First-principles data

| Compound | Symmetry | Case | Theory | Remark | Calculated VBM–CBM gap [eV] | observed |
|---|---|---|---|---|---|---|
| Sn | Pa-3 | - | HSE06 | - | 0.00 | Sn (α): band gap 0.0 eV (0 K, direct) |
| Nb2Ta2CN | P3m1 | (11-20) surface, 7.8 Å thick | HSE06 | - | 0.00 | - |
| ZnRuHf2 | P4/mmm | (110) surface, 13.6 Å thick | r²SCAN | - | 0.00 | - |
| GaZn2AuBa | Fmm2 | - | HSE06 | - | 0.00 | - |
| Pt4BaSi4 | I4/m | - | BLYP | - | 0.00 | - |
| Al2Ga3InTe6 | Cm | - | HSE06+D3 | - | 1.84 | - |
| NiCo3Ti2Si4 | C222 | - | r²SCAN | - | 0.00 | - |
| Al2Pd8Hf | Immm | - | HISS | - | 0.00 | - |
| CaCsSbCl6 | P312 | (11-20) surface, 14.0 Å thick | HSE12 | - | 4.55 | - |
| AgTiZr | - | film, in (100) orientation,, thickness of about 9 Å, with substitution of the outermost Ag by Li | HSE06 | - | 0.00 | - |
| Y4AgAl3 | P4/mmm | - | EV93 | - | 0.00 | - |
| Co2Fe7Mn5Ge2 | Pm | - | HSE06 | - | 0.00 | - |
| ordered PbSnSe0.5Te1.5 | C2/m | (100) surface, 14.5 Å thick | BEEF-vdW | - | 0.80 | - |
| ordered MgMnTe1.5Se0.5 | Fmm2 | - | evGW0@r²SCAN | not the ground state | 2.65 | - |
| TiNi | Pnma | (010) surface, 8.1 Å thick | PBEsol | - | 0.00 | bulk TiNi (austenite, Pm-3m): band gap 0 eV (metallic, no gap) |
| Mg5Rh4In | P4/mmm | (110) surface, 4.4 Å film | HSE06 | - | 0.00 | - |
| NaRb2P | P63/mmc | (10-10) surface, 4.6 Å thick | BLYP | - | 0.00 | - |
| AgPdO2 | C2/m | (100) surface, 11.5 Å thick | HSE06 | - | 1.32 | - |
| Mo2V5 | - | film, in (100) orientation,, thickness ≈ 9 Å, indexed as {332} in the underlying cubic cell, Cr substituted for the outermost V | PBEsol | - | 0.00 | - |
| AgCaGe2 | P21/m | - | r²SCAN+SOC | - | 0.00 | - |
| HgCu2GeS4 | Fmm2 | - | r²SCAN | - | 0.32 | HgCu2GeS4 (high-temperature orthorhombic, Pmn21): band gap 1.6 eV |
| Mg2ScTiRh2Pt2 | P-42m | - | HSE06 | - | 0.00 | - |
| ZnTaTiC | - | film, in (11-20) orientation,, around 9 Å in thickness, indices relative to the ordered structure's axes, outermost Ti exchanged for Hf | HSE06 | - | 0.00 | - |
| TiNaCs2Br6 | Fm-3m | (110) surface, 7.7 Å thick | LDA | - | 0.00 | - |